Computed values

HSE06 + Boltzmann transport with a constant relaxation time predicts that Pd$_{2}$Ga (Pnma, No. 62) (DFT-r2SCAN optimised structure, b$_{0}$ < a$_{0}$ < c$_{0}$) (remark: the same calculation in r2SCAN missed its lab check on Hall coefficients for a constant mean free path) has a low-field Hall coefficient R$_{0}$ for H ∥ a at T = 295 K of 1.72 ×10⁻¹⁰ m³/C, a weak-field ordinary Hall coefficient at 295 K with the magnetic field along the b axis of 0.415 ×10⁻¹⁰ m³/C, an ordinary weak-field Hall coefficient at 295 K with the field along the c axis (negative for electron-like carriers) of 2.29 ×10⁻¹⁰ m³/C and an ordinary ⟨R$_{H}$⟩ (295 K, B → 0, orientation average) of 1.47 ×10⁻¹⁰ m³/C. ωB97M-V//ωB97X-D3(BJ) predicts that the gas-phase dissociation NbO(OMe)⁺ → NbO⁺ + OCH3 (remark: not checked against measurements) has a reaction energy for dissociation at 0 K of 4.17 eV. transition-state theory on r2SCAN+rVV10 gives the reaction OctSH → SH* + C8H17* (OctSH = 1-octanethiol) on clean (111) surface of copper (1.48 nm² surface unit cell, gas-phase pressure of 10 Pa) (remark: this method missed its lab check on sticking probabilities; with estimated vibrations) a log10 A (s⁻¹), reaction from the adsorbed state, 250 °C of 13.4 and a common logarithm of the forward reaction rate coefficient (per second, from the adsorbed state) at 250 °C of 4.4. r2SCAN + T-matrix and Boltzmann transport predicts that substitutional Cl on the O site (ClO) in argutite (germanium(IV) oxide) (charge state +1, free-carrier scattering neglected, directionally averaged) (remark: this method missed its lab check on dopants that give free carriers; the defect's scattering is probably a little low; rough, as an atom is too loosely held to be harmonic) has a defect density required to reduce the lattice thermal conductivity by 10% at room temperature of 3.6e+19 per cm³ and a defect density required to reduce the lattice thermal conductivity by 50% at room temperature of 6.3e+20 per cm³. r2SCAN+rVV10 gives a freestanding (001)-oriented monoclinic HfO$_{2}$ (P21/c) thin film with a thickness of 12 cation layers (uncovered surfaces) (remark: not checked against measurements) a layer-resolved ECoN averaged over both slab faces, cation layer 1 from the surface of 4.9, a layer-resolved ECoN averaged over both slab faces, cation layer 2 from the surface of 6.4, a layer-resolved ECoN averaged over both slab faces, cation layer 3 from the surface of 6.7, a layer-resolved ECoN averaged over both slab faces, cation layer 4 from the surface of 6.7, a layer-resolved ECoN averaged over both slab faces, cation layer 5 from the surface of 6.7 and a layer-resolved ECoN averaged over both slab faces, cation layer 6 from the surface of 6.8. detailed balance with unit sticking on RPBE//rev-vdW-DF2 gives WOI on W(110) (remark: the same calculation in rev-vdW-DF2 missed its lab check on binding energies) a log10(k$_{d}$/s⁻¹) for desorption at 200 °C of -39.1, a log10(k$_{d}$/s⁻¹) for desorption at 300 °C of -29.0 and a log10(k$_{d}$/s⁻¹) for desorption at 400 °C of -21.9. HSE gives a vacancy on the N sublattice complexed with substitutional Ge on the Si site (VN–GeSi) in β-trisilicon tetranitride (N site with Si coordination number 3 and average bond distance 1.74 Å, supercell moment 0 μB for charge -1, 1 μB for charge -2, metastable atomic arrangement for charge -1) (remark: such barriers missed their lab check, and real ones can be far lower) a Marcus barrier for conduction-band electron capture by the -1 charge state of 0.00 eV. rev-vdW-DF2 on r2SCAN+rVV10 geometries gives one Mn atom on free-standing pristine monolayer 1H-WSe2 (remark: the same calculation in r2SCAN+rVV10 missed its lab check) an E$_{b}$ at the lowest-energy site, relative to the free atom (positive = bound) of 0.36 eV and a saddle-point energy for passing through, measured from the free-atom limit of 0.20 eV.